Calculated properties

Cu5Al (P-62m) was studied in GGA-PBEsol, where its resistivity at 300 K equals 3.5 μΩ cm.